Calculated properties

r²SCAN gives ordered Hf₀.₅Zr₀.₅WAg [No. 74] an average distance from Zr to its 14 nearest neighbors of 3.066 Å. r²SCAN gives ZrTi4Pt [Cmmm] an average distance from Zr to its 14 nearest neighbors of 3.064 Å.